Simulation summary

EtOH adsorbed on amorphous SiO2 with 4.1 OH per nm² (molecular adsorption, coverage 0.69 nm⁻²) was studied in r2SCAN+rVV10 (remark: one small patch, and a learned potential made the glass; the surface is metastable, as it has a lower form), where its shortest donor-H-to-acceptor distance in O-H···O hydrogen bonds from the surface equals 1.59 angstrom, its largest-magnitude change in C-O bond length on adsorption (signed) equals 0.015 angstrom and its largest-magnitude change in O-H bond length on adsorption (signed) equals 0.012 angstrom.